Computed values

Q: What does HSE06 on r²SCAN+rVV10 geometries give for a substrate-free HfO₂ film 3 cation layers thick, cut parallel to the (110) plane of the non-polar Pbcn crystal (indexed with a = 4.9 Å, b = 5.7 Å, c = 5.2 Å, no adsorbates) (remark: not checked against measurements; the k-mesh can miss a band edge)?
A: The ionisation potential averaged over the two faces is 7.54 eV, the χ (mean of both faces) is 1.66 eV and the computed Eg (counting any surface states) is 5.9 eV.